Calculated properties

[r2SCAN+rVV10 on rescaled r2SCAN geometries] CoSi in P2_13, #198, interstitial O atom, in 1 bar H2O + 1 bar H2, provided no compound precipitates (remark: not checked against measurements): log₁₀ ceq (dissolved O atoms per host atom, T = 100 °C) = -49.2, log₁₀ ceq (dissolved O atoms per host atom, T = 400 °C) = -28.3, log₁₀ ceq (dissolved O atoms per host atom, T = 800 °C) = -18.5